Calculated properties

## gaseous OsH4, name: osmium tetrahydride
CCSD(T)//ωB97X-D3(BJ) results
remark: not checked against measurements
vertical ionization energy: 9.20 eV
adiabatic ionization energy: 8.45 eV
EA_vert: 0.58 eV
adiabatic electron affinity: 1.13 eV
vertical detachment energy of the anion: 1.60 eV